Rh substituting for one Mo atom at a depth of 1.4 Å in Mo(100) | rev-vdW-DF2 (remark: this method missed its lab check on pure metals) | E_f(Rh_Mo) with respect to solid Rh and Mo: 0.49 eV | E_seg (vs. equivalent site 4.6 Å deep, negative when this site is preferred): 0.15 eV
Mg_Mo defect 2.4 Å beneath the Si-terminated hexagonal MoSi₂(10-11) surface | rev-vdW-DF2 (remark: this method missed its lab check on pure metals; metastable, as a structure with a displaced host atom lies lower) | E_f(Mg_Mo) with respect to solid Mg and Mo: 2.32 eV | E_seg (vs. equivalent site 4.6 Å deep, negative when this site is preferred): -0.24 eV